Calculations on zincblende SiGe (space group F-43m, no. 216) with revTPSS yield a volume of 21.5 Å³/atom.
With r2SCAN, we obtain for MgZn2O3 (space group Cm, no. 8) a mean electron effective mass of 0.26 m_e.
Calculations on TiTaC2 (space group P4/mmm) (on the lattice of VTaC2) with PBE yield a calculated band gap of 0.00 eV.
Calculations on La3FeAl2O9 (space group P4/mmm, no. 123) with PBEsol yield a density of states within about 0.4 eV of the Fermi level of 0.185 states/eV per atom and a spin polarisation near the Fermi level of -59.82 %.
Calculations on Al2SeS (space group R3m, no. 160) with PBE+D3(BJ) (remark: without LO-TO splitting) yield a highest zone-center phonon frequency of 477 cm-1.
Calculations on Zn2HgTe3 (space group Imm2, no. 44) with PBE yield a volume of 31.8 Å³/atom.
With r2SCAN, we obtain for TaVO5 (space group I4mm, no. 107) a formation energy of -2.60 eV/atom.
With PBE, we obtain for TiPdSi (space group F-43m) a bulk modulus of 152 GPa.
With PBE, we obtain for Pb2TiMoO6 (space group Fm-3m) a formation energy of -1.93 eV/atom.
With PET-OMAD-S (machine-learned potential), we obtain for MoZr5N6 (space group P-6m2, no. 187) a lowest optical phonon at the zone centre (negative if imaginary) of 76.57 cm⁻¹.
With PET-MAD-S 1.6 (machine-learned potential), we obtain for In3Al2GaSb3As3 (space group Cm, no. 8) a lowest optical phonon at the zone centre (negative if imaginary) of 47.06 cm⁻¹.
With MACE-MPA-0 (machine-learned potential), we obtain for Pb2ZrTiO6 (space group Amm2) (-0.75% biaxial strain in the (001) plane) a volume of 14.9 Å³/atom.